Computed values

Ni2InPb2Bi4 (Pmn2_1, no. 31) by r2SCAN → average volume per atom 28.4 Å^3/atom
Lu7CmMo12O48 (P1, no. 1) by r2SCAN → average volume per atom 20.2 Å^3/atom
ZnInGaP4H4 (Pc, no. 7) by HSE06 → average volume per atom 18.1 Å^3/atom
CaSn2Sb2 (R-3m, no. 166) by r2SCAN+rVV10 → average volume per atom 30.4 Å^3/atom